{"formula": "Zn3PI3", "sg": "R3m", "xc": "DFT (PBE)", "ΔH_f [eV per atom]": -0.4}
{"formula": "NBrO₃", "sg": "C2", "xc": "r2SCAN+D4", "ΔH_f [eV per atom]": 0.0}
{"formula": "KTl₂Bi", "sg": "Fm3̄m", "xc": "r2SCAN+rVV10", "magnetization M [Bohr magnetons per atom]": 0.0}
{"formula": "Ge₂OF₂", "sg": "P1̄", "xc": "r2SCAN+rVV10", "density [g/cc]": 4.18, "crystal binding energy relative to isolated atoms [eV per atom]": 4.38}
{"formula": "IBr₃Cl₂", "sg": "C2/c", "case": "no spin", "xc": "rev-vdW-DF2", "ΔH_f [eV per atom]": 0.0}
{"formula": "Mg₂Ni₃Ge", "sg": "R3̄m", "xc": "r2SCAN meta-GGA", "computed band-gap energy [eV]": 0.0}
{"formula": "SrRh₄Ga₃Ge₃", "sg": "P6̄m2", "xc": "r2SCAN meta-GGA", "magnetization M [Bohr magnetons per atom]": 0.0}
{"formula": "LuZn₂Al₂", "sg": "I4/mmm", "xc": "r2SCAN meta-GGA", "computed band-gap energy [eV]": 0.0}
{"formula": "SrVO₂(PO₄)", "sg": "C2", "xc": "r2SCAN meta-GGA", "magnetization M [Bohr magnetons per atom]": 0.0}
{"formula": "BaSr3", "sg": "Pm-3m", "xc": "PBEsol, at 300 K with vibrations", "vibrationally corrected PBEsol equilibrium volume at 300 K [Å³/atom]": 55.15}
{"formula": "CdInPS", "sg": "Pmn21", "xc": "DD-r2SCANH with spin-orbit coupling", "computed band-gap energy [eV]": 1.8}
{"formula": "lithium tetrabromoaluminate", "sg": "P2₁/m", "xc": "DFT (PBEsol)", "ΔH_f [eV per atom]": -1.3}